Calculated properties

Task: estimate the r²SCAN+U result for MgMn$_{2}$(BO$_{3}$)$_{2}$ (P2$_{1}$2$_{1}$2).
Answer: D$_{calc}$ 3.78 g/cc and energy relative to competing phases 7 meV atom⁻¹

Q: What does r²SCAN give for ThCr2Si2-type YbIr$_{2}$Si$_{2}$?
A: The mean atomic volume is 16 A^3/atom.